{"compound": "the reaction NH3* + Br* → NH2* + HBr* on Mo(110) precovered with 3.6 Br per nm²", "system": "1.12 nm² cell", "method": "rev-vdW-DF2", "remark": "not checked against measurements", "reaction energy E_rxn, non-interacting separate adsorbates [eV]": 1.53}
{"compound": "the reaction CHC(C)O* + O* → CC(C)O* + OH* on Ru(10-15)", "method": "optB88-vdW//rev-vdW-DF2", "remark": "not checked against measurements", "reaction energy E_rxn, non-interacting separate adsorbates [eV]": 0.46}